First-principles data

Crystal  Symmetry  System  Functional  Theoretical E$_{gap}$ [eV]  lab value
Ag$_{5}$Cd$_{4}$  No. 139  -  r2SCAN  0.0  -
RuAsP  No. 10  -  SCAN+rVV10  0.3  RuAsP (phase not stated): optical gap 0.8 eV (298 K, approximate, sintered powder, diffuse reflectance)
AlB$_{2}$  No. 191  +3% uniaxial strain along [11-20]  r2SCAN  0.0  -
BeCu$_{2}$SiS$_{4}$  No. 82  -  r²SCAN+D3(BJ)  2.1  -
C$_{7}$H$_{8}$N$_{4}$Te  No. 4  -  HSE06+D3(BJ)  2.3  -
CBr$_{3}$F$_{3}$Ge  No. 12  on the lattice of CCl3F3Ge  HSEsol  4.7  -
Ca4Ni4Si3Ge  R3  -  OFR2  0.0  -
MgBe$_{2}$Zn$_{2}$S$_{5}$  No. 160  -  mBJ  4.2  -